Simulation summary

With r2SCAN+rVV10, we obtain for the etch step Cl2(g) → Cl (on 1 Al) + Cl (on 1 O) (Cl2 breaking its Cl-Cl bond) on Al₂O₃(0001) (α phase, bare surface) (simulation cell with a 1.37 nm² cross-section parallel to the surface) a zero-point correction to the activation barrier (from the adsorbed state) of -0.01 eV, a zero-point correction to the transition-state energy (relative to the separated reactants) of 0.01 eV, a zero-point correction to the adsorption energy before reaction of 0.02 eV and a zero-point correction to the reaction energy (from the separated reactants to the product) of 0.03 eV.
With rev-vdW-DF2, we obtain for the band of the Hf-O stretch of OH bonded to Hf and In (mixed with the In-O stretch of OH bonded to Hf and In; skeletal bend at In bonded to six O; one mode per cell) at the reacting site after the step O-H* + HfCl4 → O-HfCl3* + HCl on hydroxylated bixbyite In₂O₃(111) slab carrying 3.4 bridge-bonded OH per nm² (cell covering 1.8 square nanometres) (remark: such values missed their lab check in r2SCAN+rVV10; noisy force constants; the product may have lower forms) a harmonic wavenumber of 404 cm-1.
With harmonic transition-state theory on optB88-vdW//rev-vdW-DF2, we obtain for the reaction Ni(CO)4* → Ni(CO)3* + CO* on Al/Ni-terminated NiAl(110) precovered with 2.1 C2H5 per nm² (0.94 nm² cell) (remark: the same calculation in rev-vdW-DF2 missed its lab check on clean surfaces' barriers; an adsorbed state may be short-lived; no saddle was found on the path; may be too fast, as any rise to the separated fragments isn't counted) a log10 of the forward rate constant in s⁻¹ (200 °C) of 12.4, a log10 of the forward rate constant in s⁻¹ (300 °C) of 12.7 and a log10 of the forward rate constant in s⁻¹ (400 °C) of 12.9.
Calculations on the gas-phase dissociation AlMe(OiPr) → Al(OiPr) + CH3 with B2GP-PLYP-D3(BJ)//ωB97X-D3(BJ) (remark: not checked against measurements) yield a bond dissociation energy at 0 K of 1.34 eV.
With r2SCAN-D4//ωB97X-D3(BJ), we obtain for the gas-phase dissociative electron attachment e⁻ + MoCp(OH)2 → MoCp(OH) + OH⁻ (remark: not checked against measurements; a ground state's spin is unsure) a thermochemical threshold energy at 0 K of 2.11 eV.
Calculations on O vacancy near the amorphous HfO₂/amorphous Al₂O₃ interface (d = 5.2 Å into a-HfO₂ from interface 2, 4 Hf nearest neighbors, EF − EV(a-HfO₂) = 0, O₂-molecule chemical potential) with DFT (r2SCAN) (remark: one site in one model; a lower structure may be missing; not checked against measurements) yield a formation energy (charge +2) of 0.60 eV.
Calculations on the gas-phase reaction Pt(MeCp)Me3 + H2 → Pt(MeCp)HMe2 + CH4 with transition-state theory on CCSD(T)//PBE0-D3(BJ) (remark: not checked against measurements; oxidative addition wasn't searched) yield a log10 of the rate per molecule in s⁻¹ under 100 Pa of the co-reactant (200 °C) of -16.7, a log10 of the rate per molecule in s⁻¹ under 100 Pa of the co-reactant (300 °C) of -13.1 and a log10 of the rate per molecule in s⁻¹ under 100 Pa of the co-reactant (400 °C) of -10.6.
With a collision-limit estimate on r2SCAN-D4//PBE0-D3(BJ), we obtain for the gas-phase reaction TaO(NEtMe)3 → TaO(NEtMe)2 + NEtMe (remark: not checked against measurements) a log10 of an upper bound on the high-pressure rate constant in s⁻¹ (200 °C) of -18.4, a log10 of an upper bound on the high-pressure rate constant in s⁻¹ (300 °C) of -11.6 and a log10 of an upper bound on the high-pressure rate constant in s⁻¹ (400 °C) of -6.8.
Calculations on the Zr–Te pair (neutral atoms, isolated) (most stable electronic state found, E = 0 for the dissociated atoms) with scalar-relativistic LDA (remark: not checked against measurements) yield an interaction energy (2.4 Å apart) of -5.390 eV.
With RPBE on rescaled r2SCAN geometries, we obtain for a free-standing 1.21 nm diameter [100] nanowire of TiSi2 (Fddd) (with a the shortest axis and c the longest, 39 atoms per repeat, as Ti13Si26) (remark: this method missed its lab check on elements' work functions; partly reconstructed from the ideal cut) a work function of 4.05 eV.
Calculations on wurtzite Al0.67Sc0.33N with Zn on 18.8% of the cation sites and compensating vacancies on 6.25% of the N sites (stress-free, one quasi-random Al23Sc16Zn9N45 cell) with DFT (PBEsol) (remark: the same calculation in r2SCAN+rVV10 missed its lab check) yield an optical permittivity perpendicular to c of 5.73 and an optical permittivity along c of 6.24.
With DD-PBE0, we obtain for a peroxy linkage formed by self-trapped holes (charge state +2) in an amorphous oxide of Ga and Zn in the atomic ratio 1:5 (on atoms within a few Å of an O site at the top of the valence band, originally bonded to Zn at 1.91 Å, Zn at 1.92 Å, Zn at 2.06 Å, Zn at 2.08 Å, Fermi level at the conduction band minimum, against the perfect film) (remark: a learned potential made the glass; not checked against measurements, and a related check on crystals missed; one site in one model) a formation energy (charge +2) of 5.19 eV.
With transition-state theory on r2SCAN+rVV10, we obtain for the reaction PH2C(CH3)3(g) → PHC(CH3)3* + H* (dissociative adsorption) at the two atoms of one dimer (bare Si and bare Si) on bare Si(001)-2×1 surface (cell cross-section 2.36 nm² parallel to the surface) (remark: this method missed its lab check on barriers) a log10 of the rate constant of crossing the barrier in s⁻¹ (from the adsorbed state, 400 °C) of 7.7, a log10 of the rate constant of crossing the barrier in s⁻¹ (from the adsorbed state, 600 °C) of 9.0, a log10 of the rate constant of crossing the barrier in s⁻¹ (from the adsorbed state, 800 °C) of 9.7 and a log10 of the rate constant of crossing the barrier in s⁻¹ (from the adsorbed state, 1000 °C) of 10.3.
Calculations on SiCl₄/Re(0001), clean surface (molecular adsorption, coverage 0.95 nm⁻²) with r2SCAN+rVV10 (remark: at best metastable, as a reacted form is lower in r2SCAN+rVV10) yield a deformation energy of the surface of 0.05 eV, a deformation energy of the adsorbate of 0.01 eV, an interaction energy of the deformed adsorbate and surface of -0.87 eV, a nonlocal dispersion term of the adsorption energy of -0.58 eV, a zero-point energy change on adsorption of 0.01 eV and a highest harmonic wavenumber of the adsorbate of 611 cm-1.
With transition-state theory on HSE06-D3(BJ)//r2SCAN+rVV10, we obtain for the reaction O-H* + RuCp2 → O-Ru(C5H5)* + CpH (RuCp2 = bis(cyclopentadienyl)ruthenium) at a full inhibitor layer of (dimethylamino)trimethylsilane (bound by SiMe3(NMe2) + H* → SiC3H9* + C2H7N; 0.7 per nm²) on methylated a-SiO₂ slab modeling SiOCH, bearing 2.8 Si-CH₃ groups and 1.4 OH groups per nm² (1.45 nm² periodic slab, gas held at 10 Pa) (remark: not checked against measurements; one patch of a glass that a learned potential made; the slab may have a lower form; with estimated vibrations) a log10 of the net rate per site in s⁻¹, ignoring competing reactions (150 °C) of -25.9, a log10 of the net rate per site in s⁻¹, ignoring competing reactions (250 °C) of -20.2 and a log10 of the net rate per site in s⁻¹, ignoring competing reactions (350 °C) of -16.7.
With r2SCAN on r2SCAN+rVV10 geometries, we obtain for the reaction B-O + HCl → B-Cl + H-O of one molecule with one B-O bond in borophosphosilicate glass with three B and two P to 14 Si (modelled as Si28B6P4O75) (at one 1.37 Å bond picked for a low transition state, with the attacked B bonded to 3 O, and the leaving O to 1 B and 1 Si at an angle of 127° to the bond) (remark: the same calculation in r2SCAN+rVV10 missed its lab check on reaction energies; the glass is a bond-switching model; the attacked bond doesn't fully break) a reaction energy (from the free gas and the empty glass, negative if favourable) of 0.33 eV.